With r2SCANh, we obtain for MgBeH4 in C2221 a computed least direct gap of 6.25 eV and a density of 1.00 g/cm³.

Calculations on La3MnGaSe7 in P6_3 with r2SCAN yield a density of 5.80 g/cm³, an energy above competing phases of -29 meV/atom and a cohesive energy of 4.77 eV/atom.